First-principles data

r2SCAN+rVV10 predicts that the reaction HF(g) → F(surface) + 1/2 H2(g) on C54-type TiSi₂(001), clean and reconstructed, after F adsorption at 5.1 nm⁻² (1.57 nm² surface cell) (remark: not checked against measurements; a rebuilt layer, which a real surface needn't reach) has a mean ΔE_rxn from zero up to this coverage of -1.78 eV.

rev-vdW-DF2//r2SCAN+rVV10 predicts that the reaction NH3(g) → N(surface) + 3/2 H2(g) on initially bare Nb(110), after adsorbing 1.1 N per nm² (0.92 nm² cell) (remark: r2SCAN+rVV10 missed its lab check) has a mean ΔE_rxn from zero up to this coverage of -2.03 eV.

RPBE//r2SCAN+rVV10 gives the reaction H2O(g) → O(surface) + H2(g) on O-adsorbed ZrN(100) (θ = 28.6 O/nm², initially adsorbate-free surface) (0.84 nm² surface cell) (remark: not checked against measurements; a rebuilt layer, which a real surface needn't reach; its electronic state is in doubt; the slab may be too thin) a mean ΔE_rxn from zero up to this coverage of -0.47 eV.

HSE06//r2SCAN+rVV10 predicts that the reaction OH(surface) + 1/2 Br2(g) → Br(surface) + 1/2 O2(g) + 1/2 H2(g) on hydroxylated MgO(111) surface (13.1 bridging OH per nm²) after substitution of 3.3 OH per nm² with Br (0.92 nm² surface cell) (remark: not checked against measurements) has a mean ΔE_rxn from zero up to this coverage of 1.97 eV.

rev-vdW-DF2//r2SCAN+rVV10 predicts that the reaction NH3(g) → N(surface) + 3/2 H2(g) on initially bare NiSi(010), in the setting Pnma, whose b is the shortest axis, after adsorbing 10.6 N per nm² (1.13 nm² cell) (remark: not checked against measurements; a rebuilt layer, which a real surface needn't reach; the starting surface has a lower form) has a mean ΔE_rxn from zero up to this coverage of 0.06 eV.

HSE06//r2SCAN+rVV10 predicts that the reaction HCl(g) → HCl(surface, split or whole) on hydroxylated α-Al2O3(1-102), with 4.1 terminal OH and 4.1 bridging OH per nm², after adsorbing 3.3 HCl per nm² (1.22 nm² surface cell) (remark: not checked against measurements; the starting surface has a lower form) has a mean ΔE_rxn from zero up to this coverage of -1.78 eV and an incremental reaction energy, averaged from 1.6 per nm² up to this coverage of -1.56 eV.

rev-vdW-DF2//r2SCAN+rVV10 predicts that the reaction H(surface) + 1/2 I2(g) → I(surface) + 1/2 H2(g) on Si(110), with one H on each top Si atom, after replacing 7.2 H per nm² by I (1.25 nm² cell) (remark: r2SCAN+rVV10 missed its lab check on metals; a rebuilt layer, which a real surface needn't reach) has a mean ΔE_rxn from zero up to this coverage of -0.66 eV.

r2SCAN+rVV10 predicts that the reaction 1/2 O2(g) → O(surface) on Ge(100)-(2×1)-H with H–Ge–Ge–H dimers, after uptake of 6.3 O per nm² (1.28 nm² surface cell) (remark: this method missed its lab check on metals; a rebuilt layer, which a real surface needn't reach) has a mean ΔE_rxn from zero up to this coverage of -2.70 eV and an incremental reaction energy, averaged from 3.1 per nm² up to this coverage of -2.74 eV.

rev-vdW-DF2//r2SCAN+rVV10 predicts that the reaction O(surface) + F2(g) → 2 F(surface) + 1/2 O2(g) on previously adsorbate-free (110) face of rutile-structure SnO₂ in which 2 fluorine atoms take the place of each of 2.3 oxygen atoms per nm² (1.29 nm² surface cell) (remark: not checked against measurements; sensitive to the slab's thickness) has a mean ΔE_rxn from zero up to this coverage of -4.75 eV.

RPBE//r2SCAN+rVV10 predicts that the reaction F(g) → F(surface) on initially clean Au(100) after adsorption of 8.9 F atoms per nm² (1.34 nm² surface cell) (remark: r2SCAN+rVV10 missed its lab check; a rebuilt layer, which a real surface needn't reach) has a mean ΔE_rxn from zero up to this coverage of -2.48 eV.

rev-vdW-DF2//r2SCAN+rVV10 gives the reaction O(surface) + 2 HF(g) → 2 F(surface) + H2O(g) on fluorinated monoclinic ZrO2(001), with 7.5 bridging F per nm², after replacing 1.9 O per nm² by 2 F each (1.07 nm² cell) (remark: not checked against measurements; a rebuilt layer, which a real surface needn't reach) a mean ΔE_rxn from zero up to this coverage of -1.59 eV and an incremental reaction energy, averaged from 0.9 per nm² up to this coverage of -1.54 eV.

(RPA+rSE)@PBEsol//r2SCAN+rVV10 gives the reaction HF(g) → HF(surface, split or whole) on HF/β-Si₃N₄(0001) (reconstructed, initially bare, HF coverage 1.3 nm⁻²) (1.50 nm² surface cell) (remark: not checked against measurements; its edge-sharing tetrahedra may be unusually reactive) a mean ΔE_rxn from zero up to this coverage of -4.15 eV.

RPBE//r2SCAN+rVV10 gives the reaction HF(g) → HF(surface, split or whole) on initially adsorbate-free 4H-SiC(112̄0) bearing 14.9 adsorbed HF per nm² (1.07 nm² surface cell) (remark: r2SCAN+rVV10 missed its lab check on metals; a rebuilt layer, which a real surface needn't reach) a mean ΔE_rxn from zero up to this coverage of -2.29 eV and an incremental reaction energy, averaged from 11.2 per nm² up to this coverage of -1.38 eV.

rev-vdW-DF2//r2SCAN+rVV10 gives the reaction Br(g) → Br(surface) on initially bare Si-Co-Si-trilayer-terminated CoSi₂(111) after adsorption of 0.9 Br per nm² (1.10 nm² surface cell) (remark: not checked against measurements) a mean ΔE_rxn from zero up to this coverage of -2.87 eV.

r2SCAN+rVV10 gives the reaction N(g) → N(surface) on initially clean W(110) after adsorption of 1.2 N atoms per nm² (0.85 nm² surface cell) (remark: this method missed its lab check) a mean ΔE_rxn from zero up to this coverage of -6.95 eV.

RPBE//r2SCAN+rVV10 predicts that the reaction HCl(g) → Cl(surface) + 1/2 H2(g) on initially bare Pd(100), after adsorbing 0.8 Cl per nm² (1.21 nm² cell) (remark: r2SCAN+rVV10 missed its lab check; its electronic state is in doubt; r2SCAN+rVV10's magnetism here may be an artefact) has a mean ΔE_rxn from zero up to this coverage of -0.64 eV.

RPBE//r2SCAN+rVV10 predicts that the reaction HF(g) → HF(surface, split or whole) on fluorinated bixbyite Y₂O₃(111) slab with 3.1 F_bridge per nm² plus 4.1 adsorbed HF per nm² (1.94 nm² surface cell) (remark: not checked against measurements; a rebuilt layer, which a real surface needn't reach) has a mean ΔE_rxn from zero up to this coverage of -1.57 eV and an incremental reaction energy, averaged from 3.1 per nm² up to this coverage of -1.35 eV.

rev-vdW-DF2//r2SCAN+rVV10 gives the reaction I(g) → I(surface) on initially bare Ir(100), after adsorbing 13.6 I per nm² (1.18 nm² cell) (remark: r2SCAN+rVV10 missed its lab check; a rebuilt layer, which a real surface needn't reach) a mean ΔE_rxn from zero up to this coverage of -2.20 eV.

HSE06//r2SCAN+rVV10 predicts that the reaction HBr(g) → HBr(surface, split or whole) on initially adsorbate-free monoclinic HfO₂(1̄11) after uptake of 10.7 HBr per nm² (1.31 nm² surface cell) (remark: not checked against measurements; a rebuilt layer, which a real surface needn't reach) has an incremental reaction energy, averaged from 6.9 per nm² up to this coverage of -0.07 eV.

r2SCAN+rVV10 gives the reaction O(g) → O(surface) on initially bare Si0.5Ge0.5(100), with buckled dimers (p(2×2)), after adsorbing 1.6 O per nm² (1.23 nm² cell) (remark: this method missed its lab check on metals; a rebuilt layer, which a real surface needn't reach; one random arrangement of the alloy) a mean ΔE_rxn from zero up to this coverage of -6.72 eV.

r2SCAN+rVV10 gives the reaction HCl(g) → Cl(surface) + 1/2 H2(g) on initially clean Co(0001) after adsorption of 14.3 Cl atoms per nm² (0.63 nm² surface cell) (remark: this method missed its lab check; a rebuilt layer, which a real surface needn't reach) a mean ΔE_rxn from zero up to this coverage of -0.92 eV.

rev-vdW-DF2//r2SCAN+rVV10 gives the reaction F(g) → F(surface) on initially clean Rh(111) after adsorption of 5.4 F atoms per nm² (0.75 nm² surface cell) (remark: r2SCAN+rVV10 missed its lab check; r2SCAN+rVV10's magnetism here may be an artefact) a mean ΔE_rxn from zero up to this coverage of -3.71 eV.

HSE06//r2SCAN+rVV10 gives the reaction HCl(g) → HCl(surface, split or whole) on initially bare α-MoO3(010), after adsorbing 3.1 HCl per nm² (1.29 nm² cell) (remark: not checked against measurements; a rebuilt layer, which a real surface needn't reach; the slab may be too thin) a mean ΔE_rxn from zero up to this coverage of -0.18 eV and an incremental reaction energy, averaged from 1.5 per nm² up to this coverage of -0.34 eV.

RPA@PBEsol//r2SCAN+rVV10 predicts that the reaction 1/2 Cl2(g) → Cl(surface) on Cl-adsorbed GaN(101̄0) (θ = 6.1 Cl/nm², initially adsorbate-free surface) (0.99 nm² surface cell) (remark: not checked against measurements; a rebuilt layer, which a real surface needn't reach) has a mean ΔE_rxn from zero up to this coverage of -1.41 eV.